* MgCd2ZnTe4 in R3m, Sb substituting for Te (next to 1 Cd and 3 Zn), 1 in 16: vdW-DF2 (remark: doubtful: the moment doesn't fit the electron count, so bands are partly filled on this k-mesh) net spin moment of the cell 0.504 μB, largest spin moment on one atom 0.062 μB
* tetragonal Ca3CePd4 in P4/mmm: DFT (PBEsol) density of states within about 0.4 eV of the Fermi level 1.306 states/eV per atom, spin polarisation near the Fermi level 36.78 %, largest spin moment on one atom 0.513 μB
* monoclinic InGa2Te3 in C2/m: HSE06+D3 computed smallest direct gap 1.655 eV
* hexagonal Y2Rh3Si in P63/mmc, (10-10) face, film thickness 9.5 Å: SG4 work function 3.10 eV
* hexagonal Ta2Mn3Si in P63/mmc, (10-10) face, film thickness 12.5 Å: DFT (r2SCAN) (remark: doubtful) work function 4.61 eV
* CrZn4, slab cut parallel to the (110) plane, thickness ≈ 13 Å, indexed as {210} in the underlying cubic cell, Cu substituted for the outermost Zn: DFT (r2SCAN) density of states within about 0.2 eV of the Fermi level 0.322 states/eV per atom, spin polarisation near the Fermi level -13.70 %
* tetragonal ordered Ti2Pt2Al0.5In0.5Sb in I-4: PET-OMat-S+D3(BJ) (machine-learned potential) volume 18.9 Å³ per atom
* KCNS, slab cut parallel to the (010) plane, ≈13 Å thick, S → Te substitution at the outermost S sites: HSE06@PBE electron affinity 1.47 eV
* rhombohedral Zr4NbNi5Sn5 in R3m, Al dopant on a Sn site (Al_{Sn}) (site 5 of 5), 1 out of 15: r²SCAN+SOC (remark: doubtful: it includes the strain energy of another functional's geometry) substitution energy 0.13 eV
* Co3PtAl4 in R3: hybrid DFT (HSE06) computed band gap 0.00 eV
* CdCl2-type CoCl2 in R-3m, sheet, 2 layers: DFT (PBEsol) largest spin moment on one atom 2.516 μB
* trigonal ordered Hf2.5Ti0.5CN2 in P-3m1, neutral Ti-on-Hf antisite defect (Ti_{Hf}) (site 2 of 3), supercell size: 36 atoms, reference: pure elements: hybrid DFT (HSE06) (remark: doubtful: it includes the strain energy of another functional's geometry) formation energy 0.18 eV
* monoclinic Hf2TiN2 in C2/m, (0 0 1) face, film thickness 16.9 Å: hybrid DFT (HSE06) density of states within about 0.2 eV of the Fermi level 0.321 states/eV per atom
* Ag4In in R-3m, (10-11) surface, 10.3 Å film: HSEsol work function 4.05 eV
* orthorhombic Y7Pt2Se2 in Imm2, (0 1 0) face, film thickness 15.1 Å: DFT (r2SCAN) surface energy 1.48 J/m²
* tetragonal Mo3B2 in P4/mbm, Cr dopant on a Mo site (Cr_{Mo}) (12-fold site), 1 out of 18: r²SCAN+rVV10 density of states within about 0.4 eV of the Fermi level 0.501 states/eV per atom
* orthorhombic MgHfAs in Fmmm: DFT (PBEsol) volume 19.7 Å³ per atom
* GdAu2In in Fm-3m, (110) surface, 9.8 Å film: DFT (r2SCAN) density of states within about 0.2 eV of the Fermi level 0.568 states/eV per atom, spin polarisation near the Fermi level -2.27 %, largest spin moment on one atom 6.850 μB
* Au2Ag6Sb in Immm, (010) surface, 13.0 Å film: HISS computed band gap 0.00 eV
* tetragonal LaRhGa3 in I4mm, (1 0 0) face, film thickness 8.6 Å: DFT (LDA) computed band gap 0.00 eV
* PdNi2Zn3, slab cut parallel to the (110) plane, ≈8 Å thick, Ni → Mn substitution at the outermost Ni sites: DFT (PBEsol) computed band gap 0.00 eV
* Nb2C in Pnma, Ta substituting for Nb (site 2 of 2), 1 in 16: MACE-MPA-0 (machine-learned potential) substitution energy -0.08 eV
* trigonal Cr2InCl6 in P-31m: DFT (PBEsol) density of states within about 0.2 eV of the Fermi level 0.715 states/eV per atom, spin polarisation near the Fermi level 100 %, shear modulus (Hill average) 6.76 GPa, Young's modulus (Hill average) 18.45 GPa, elastic constant C11 39.08 GPa, elastic constant C12 27.84 GPa
* HfGeO4 in P-421m: MACE-MPA-0 (machine-learned potential) formation energy -2.67 eV per atom